First-principles data

the gas-phase protolysis HfHCl3 + H2 → HfH2Cl2 + HCl; ωB97X-D3(BJ); Hf-Cl distance (reacting bond in the first reactant): 2.32 Å; Hf-Cl Mayer bond order (reacting bond in the first reactant): 1.16; Hirshfeld charge on the Hf in the first reactant: 0.66 e; H-H distance (reacting bond in the second reactant): 0.76 Å; H-H Mayer bond order (reacting bond in the second reactant): 1.00